With r²SCAN+rVV10, we obtain for cubic Al(100) deposited on cubic CeO2(111) (remark: this method failed a lab check: work of separation) a work per unit area to separate the interface into two free surfaces of 1.58 J/m^2.
With r²SCAN+rVV10, we obtain for cubic BaSnO3(100) deposited on cubic BaZrO3(110), fit 3 a work per unit area to separate the interface into two free surfaces of 1.56 J/m^2, a shortest film–substrate distance of 1.95 Å and an interface dipole Δ of -0.214 eV.
Calculations on cubic NaI(100) deposited on cubic NaCl(100) with r²SCAN+rVV10 yield a work per unit area to separate the interface into two free surfaces of 0.176 J/m^2, a shortest film–substrate distance of 2.89 Å and an interface dipole Δ of 0.333 eV.
Calculations on Fm-3m Co(111) on P63mc GaN(0001)A with r²SCAN+rVV10 (remark: this method failed a lab check: work of separation) yield a work per unit area to separate the interface into two free surfaces of 3.28 J/m^2.
Calculations on R-3m KLaO2(0001) on Fm-3m CeO2(111) with r²SCAN+rVV10 yield a work per unit area to separate the interface into two free surfaces of 0.384 J/m^2, a shortest film–substrate distance of 3.09 Å and an interface dipole Δ of -2.31 eV.
Calculations on P63/mmc Ti2AlC(0001) on F-43m BN(111)B, fit 3 with r²SCAN+rVV10 (remark: this method failed a lab check: work of separation) yield a work per unit area to separate the interface into two free surfaces of 4.58 J/m^2.
Calculations on Pm-3m TaIr3(111) on R-3c LaAlO3(0001), fit 3 with r²SCAN+rVV10 (remark: this method failed a lab check: work of separation) yield a work per unit area to separate the interface into two free surfaces of 1.57 J/m^2.
Calculations on cubic YNi2(111) deposited on cubic SrCl2(111) with r²SCAN+rVV10 (remark: this method failed a lab check: work of separation) yield a work per unit area to separate the interface into two free surfaces of 0.851 J/m^2.
With r²SCAN+rVV10, we obtain for cubic Li2S(110) deposited on orthorhombic BaMgF4(010) a work per unit area to separate the interface into two free surfaces of 0.932 J/m^2, a shortest film–substrate distance of 1.91 Å and an interface dipole Δ of 1.27 eV.
With r²SCAN+rVV10, we obtain for Fm-3m RbBr(100) on Ibam Ba2ZnAs2(010) a work per unit area to separate the interface into two free surfaces of 0.520 J/m^2, a shortest film–substrate distance of 3.33 Å and an interface dipole Δ of -0.503 eV.
Calculations on monoclinic La2SiO5(100) deposited on monoclinic LaVO4(001) with r²SCAN+rVV10 yield a work per unit area to separate the interface into two free surfaces of 0.980 J/m^2, a shortest film–substrate distance of 2.36 Å and an interface dipole Δ of -1.13 eV.
With r²SCAN+rVV10, we obtain for monoclinic Sc2Si2O7(110) deposited on monoclinic In2Si2O7(110) a work per unit area to separate the interface into two free surfaces of 2.43 J/m^2, a shortest film–substrate distance of 2.09 Å and an interface dipole Δ of 0.0221 eV.
Calculations on a film of Na(110) on V-terminated V2AlC(0001) with r²SCAN+rVV10 yield a reversible work per unit area to separate the interface into two free surfaces of 1.47 J/m^2, a work of adhesion (capped at twice the metal surface energy) of 0.526 J/m^2, a contact angle of 0 ° and an interfacial distance of 2.79 Å.
With r²SCAN+rVV10, we obtain for P42/mnm ZnF2(101) on C2/m Ga2O3(100) a work per unit area to separate the interface into two free surfaces of 0.874 J/m^2, a shortest film–substrate distance of 1.93 Å and an interface dipole Δ of 0.804 eV.
With r²SCAN+rVV10, we obtain for Im-3m Cs(110) on Pm-3m TiRe(110) a work per unit area to separate the interface into two free surfaces of 0.988 J/m^2, a shortest film–substrate distance of 3.36 Å and a work function difference (Cs minus TiRe) of -2.66 eV.
Calculations on cubic Na3OCl(100) deposited on tetragonal Ca4P2O(001) with r²SCAN+rVV10 yield a work per unit area to separate the interface into two free surfaces of 1.74 J/m^2, a shortest film–substrate distance of 2.17 Å and an interface dipole Δ of -0.417 eV.
Calculations on P63mc CdS(11-20) on I-42d CuBSe2(110) with r²SCAN+rVV10 yield a work per unit area to separate the interface into two free surfaces of 0.273 J/m^2, a shortest film–substrate distance of 1.89 Å and an interface dipole Δ of 0.0904 eV.
Calculations on Mo(110) on Ta-ended TaN(10−12) (tungsten carbide structure) with r²SCAN+rVV10 yield a reversible work per unit area to separate the interface into two free surfaces of 4.57 J/m^2, a work of adhesion (capped at twice the metal surface energy) of 4.57 J/m^2, a contact angle of 69.2 ° and an interfacial distance of 2.08 Å.
With r²SCAN+rVV10, we obtain for P-6m2 WC(10-11) on Pnma PdGe(011) a work per unit area to separate the interface into two free surfaces of 2.85 J/m^2, a shortest film–substrate distance of 2.26 Å and a work function difference (WC minus PdGe) of -0.474 eV.
Calculations on Fm-3m BaF2(110) on P-4m2 CdZnTe2(100) [zincblende (110)] with r²SCAN+rVV10 yield a work per unit area to separate the interface into two free surfaces of 0.589 J/m^2, a shortest film–substrate distance of 2.03 Å and an interface dipole Δ of -1.64 eV.
Calculations on tetragonal CrO2(100) deposited on TiSi2(010) [Cmcm], fit 4 with r²SCAN+rVV10 yield a work per unit area to separate the interface into two free surfaces of 3.29 J/m^2, a shortest film–substrate distance of 1.79 Å and a work function difference (CrO2 minus TiSi2) of 2.63 eV.
With r²SCAN+rVV10, we obtain for P-3m1 MgCl2(0001) on Cmcm InI(001) a work per unit area to separate the interface into two free surfaces of 0.176 J/m^2, a shortest film–substrate distance of 3.79 Å and an interface dipole Δ of -0.144 eV.
Calculations on cubic SrTe(100) deposited on orthorhombic Ta3I7(001) with r²SCAN+rVV10 yield a work per unit area to separate the interface into two free surfaces of 0.192 J/m^2, a shortest film–substrate distance of 3.42 Å and an interface dipole Δ of 0.00759 eV.
Calculations on cubic SrF2(111) deposited on tetragonal ZrO2(100), fit 2 with r²SCAN+rVV10 yield a work per unit area to separate the interface into two free surfaces of 1.27 J/m^2, a shortest film–substrate distance of 2.16 Å and an interface dipole Δ of -0.390 eV.